DFT results

DFT-PBEsol predicts that S_Se (site 1 of 3) in La₈Ge₃Se₅ (R3̄m) (site fraction 1/10) has an energy of substitution of -0.31 eV.

DFT-PBEsol predicts that a Hf₂ZnN(112̄0) slab (R3̄m) (4.8 Å thick film) has a WF of 3.71 eV.

DFT (r2SCAN) gives Ga₃NPSb (Imm2) a density of states N(E) averaged over approximately EF ± 0.2 eV of 0.174 states/eV per atom.

DFT (r2SCAN) gives Se_As in AgIn₂AsS₂ (I4̄m2) (site fraction 1/5) an energy of substitution of 0.08 eV.

DFT (r2SCAN) gives Ge_Al⁰ in La₃RhAl₃Ge₂ (P31m) (27 atoms per supercell, pure elements as reference) an E_f of 0.22 eV.

DFT-PBEsol gives CaZnCl₄ (I4₁/a) an incompressibility of 42 GPa.

PET-MAD-S 1.6 (machine-learned potential) gives BaSbAs (P2₁/m) an E_form of -0.96 eV per atom.

hybrid DFT (HSE06) predicts that Te_Se in PdSe₂ (P2₁/c) (x_Te = 6.25%) has a calculated largest gap near EF of 1.000 eV and a calculated ε(lowest unoccupied) − ε(highest occupied) of 1.000 eV. In the lab, undoped PdSe2 (Pbca) shows a band gap of 0.4 eV (thermal gap).

DFT (r2SCAN) predicts that Nb₃Ru (Cmcm) has an E_form of -0.24 eV per atom.

N12-SX predicts that a Pb₄SnS₅(010) slab (C2/m) (4.1 Å thick film) has an electron affinity χ of 2.69 eV.

hybrid DFT (HSE06) predicts that Ba2ZrRuO6 (Fm-3m) has a maximum local spin moment of 1.550 μB.

DFT (r2SCAN) predicts that Ca₃Ni₇Si₂ (R3̄m) has an incompressibility of 108 GPa.

hybrid DFT (HSE06) predicts that RbMg₄Sb₃ (R3̄m) has a calculated largest gap near EF of 1.171 eV and a calculated ε(lowest unoccupied) − ε(highest occupied) of 1.171 eV.

MS-PBEl predicts that the (100) surface of LaPdZnGe2 (I-4m2) (6.3 Å film) (remark: doubtful: the cell's symmetry or starting geometry may have kept it from a lower structure) has a WF of 3.88 eV.

MACE-MPA-0 (machine-learned potential) predicts that V_Au⁰ (site 7 of 7) in SrPtAu₁₁ (P1̄) (26 atoms per supercell, pure elements as reference) has an E_f of 0.33 eV.

MACE-MPA-0 (machine-learned potential) predicts that Ge_Sn in CaSnS₂ (P4/nmm) (site fraction 1/8) has an energy of substitution of 0.45 eV.

HSEsol gives Zn substituting for Al in Sc2VAlO6 (R3) (1 in 4) a net spin magnetisation per cell of 7 μB.

DFT (r2SCAN) gives Fe substituting for Ni in NiWO4 (P2/c) (1 in 4) a net spin magnetisation per cell of 10 μB and a maximum local spin moment of 3.691 μB.

DFT-PBEsol gives the (100) surface of BaIrRhP2 (I-4m2) (3.9 Å film) a density of states N(E) averaged over approximately EF ± 0.2 eV of 1.034 states/eV per atom.

HISS predicts that a (010)-oriented film of PtNi₂ (approx. thickness 11 Å, Co instead of the outermost Ni) has a density of states N(E) averaged over approximately EF ± 0.2 eV of 0.227 states/eV per atom, a spin polarization P close to the Fermi level of -36.20 % and a maximum local spin moment of 2.273 μB.

DFT-PBEsol predicts that V_La⁰ in BaLaPd₂As₂ (P3̄m1) (24 atoms per supercell, pure elements as reference) has an E_f of 5.58 eV.

optB86b-vdW gives Pb₈S₄Se₃Te (P1̄) a calculated largest gap near EF of 0.450 eV and a calculated ε(lowest unoccupied) − ε(highest occupied) of 0.450 eV.

DFT-PBEsol predicts that Mn₂PtNi₉ (P3̄m1) has a lowest q = 0 optical phonon frequency ν_opt (minus sign if imaginary) of 102.4 cm^-1.

DFT-PBEsol predicts that Zr_Hf⁰ in HfZr₂CrN₄ (I4̄m2) (cell size N_atoms = 32) has a density of states N(E) averaged over approximately EF ± 0.4 eV of 0.394 states/eV per atom, a spin polarization P close to the Fermi level of 26.21 %, a net spin magnetisation per cell of 11.01 μB and a maximum local spin moment of 2.513 μB.